Computed values

| compound | symmetry | case | functional | remark | result | experimental value |
|---|---|---|---|---|---|---|
| tetragonal ZnAlBO4 | I-4 | -0.8% biaxial strain parallel to (001) | DD-r²SCANH | - | theoretical smallest direct gap 8.399 eV | - |
| trigonal InAl5AsSb5 | P3m1 | -1.5% biaxial strain parallel to (11-20) | HSE06 hybrid DFT | - | theoretical band gap 1.15 eV | - |
| tetragonal CaAuAl6 | P4/mmm | - | r2SCAN meta-GGA | - | formation energy -0.33 eV per atom | - |
| orthorhombic KPS3 | Immm | - | vdW-DF3-opt1 | - | volume 24.4 Å³ per atom | - |
| ScInBiO2 | I4mm | -2.4% biaxial strain in the (001) plane | MACE-MPA-0 (machine-learned potential) | - | volume 18.2 Å³ per atom | - |
| Ru5Ni | P-6m2 | +3.6% uniaxial strain along [1-100] | r2SCAN meta-GGA | without LO-TO splitting | highest zone-center phonon frequency 268 cm⁻¹ | - |
| monoclinic AuPb | P21/m | - | DFT (PBEsol) | - | bulk modulus 76 GPa | - |
| cubic Cs2SrCaCl6 | Fm-3m | - | PET-MAD-S 1.6+D3(BJ) (machine-learned potential) | without LO-TO splitting | highest zone-center phonon frequency 277 cm⁻¹ | - |
| rhombohedral In4PAs2Sb | R3m | - | DFT (PBEsol) | doubtful | lattice thermal conductivity along the c axis at 300 K 7.888 W/(m K) | - |
| cubic Sr2ZrMnO6 | Fm-3m | - | HSE06 hybrid DFT | not the ground state | lowest optical phonon at the zone centre (negative if imaginary) -83.74 cm⁻¹ | - |
| cubic PdNiInSn | F-43m | - | HSEsol | - | theoretical band gap 0.00 eV | - |
| cubic AlSb | Pa-3 | - | r2SCAN meta-GGA | - | formation energy -0.14 eV per atom | AlSb (cubic, F-43m): formation enthalpy -50.2 kJ/mol (298 K) |